Computed values

[r2SCAN+SOC] FrLuS2 (P63/mmc), (11-20) surface, 9.9 Å film (remark: doubtful: it includes the strain energy of another functional's geometry): surface energy per unit area = 0.54 J/m^2
[r2SCAN meta-GGA] ScAgSn (P63mc), (10-10) surface, 7.9 Å film: surface energy per unit area = 1.34 J/m^2
[MS1] MnCoPtGa (F-43m), (110) surface, 8.4 Å film (remark: doubtful: it includes the strain energy of another functional's geometry): surface energy per unit area = 1.88 J/m^2
[DFT-LDA] Cu2CaSi(10-10) slab (#194), 10.5 Å thick layer (remark: doubtful: it includes the strain energy of another functional's geometry): surface energy per unit area = 1.61 J/m^2
[DFT (PBEsol)] SrAuP (Immm), (100) surface, 6.4 Å film: surface energy per unit area = 0.99 J/m^2
[DFT (PBEsol)] Ga6Sr(101) slab (#125), 7.2 Å thick layer (remark: doubtful: the cells may differ in a second way, such as a distortion that only some of them made, so their differences needn't come from the stated change): surface energy per unit area = 0.89 J/m^2
[r2SCAN meta-GGA] PtKO6I(11-20) slab (#149), 10.4 Å thick layer: surface energy per unit area = 1.09 J/m^2
[PET-OMAD-S (machine-learned potential)] PdNbZr2(110) slab (#123), 7.1 Å thick layer: surface energy per unit area = 1.72 J/m^2
[MACE-MPA-0 (machine-learned potential)] NiTiSb(110) slab (#216), 6.2 Å thick layer: surface energy per unit area = 1.30 J/m^2
[vdW-DF2] Al2ZnSe4(101) slab (#121), 9.7 Å thick layer (remark: doubtful: it includes the strain energy of another functional's geometry): surface energy per unit area = 0.57 J/m^2
[HSE12s] FeNi3(110) slab (#123), 3.5 Å thick layer (remark: doubtful: it includes the strain energy of another functional's geometry): surface energy per unit area = 1.02 J/m^2
[DFT-LDA] Hg3STe2(100) slab (#44), 11.2 Å thick layer: surface energy per unit area = 0.26 J/m^2
[DFT-LDA] Al3CuCoRh(010) slab (#38), 10.4 Å thick layer (remark: doubtful: it includes the strain energy of another functional's geometry): surface energy per unit area = 1.97 J/m^2
[optB88-vdW] LaPtGa2 (Cmcm), (100) surface, 8.7 Å film (remark: doubtful: it includes the strain energy of another functional's geometry): surface energy per unit area = 1.30 J/m^2
[DFT (PBEsol)] PtCu4 (I4/m), (001) surface, 3.7 Å film: surface energy per unit area = 1.90 J/m^2
[DFT (PBEsol)] ScSr2O3Cl(100) slab (#129), 10.2 Å thick layer: surface energy per unit area = 0.81 J/m^2
[r2SCAN meta-GGA] CuSc2Mg2(110) slab (#139), 6.9 Å thick layer: surface energy per unit area = 1.16 J/m^2
[vdW-DF3-opt2] Au3Co2Ti3(10-10) slab (#189), 5.9 Å thick layer (remark: doubtful: it includes the strain energy of another functional's geometry): surface energy per unit area = 2.52 J/m^2
[MACE-MPA-0 (machine-learned potential)] Sn2Pb3SSe4(100) slab (#139), 6.4 Å thick layer: surface energy per unit area = 0.40 J/m^2
[HSE06 hybrid DFT] IrHf2Si2(100) slab (#71), 3.8 Å thick layer (remark: doubtful: it includes the strain energy of another functional's geometry): surface energy per unit area = 2.64 J/m^2
[r2SCAN+SOC] PdPt4Zr(010) slab (#63), 11.9 Å thick layer (remark: doubtful: it includes the strain energy of another functional's geometry): surface energy per unit area = 2.33 J/m^2
[DFT-LDA] YRhNiB2C (I-4m2), (100) surface, 7.2 Å film (remark: doubtful: it includes the strain energy of another functional's geometry): surface energy per unit area = 2.56 J/m^2
[r2SCAN+D3(BJ)-ATM] CaZnOS (P63mc), (11-20) surface, 9.3 Å film (remark: doubtful: it includes the strain energy of another functional's geometry): surface energy per unit area = 0.95 J/m^2
[r2SCAN+rVV10] AlAgMg2S4(100) slab (#121), 5.7 Å thick layer: surface energy per unit area = 1.03 J/m^2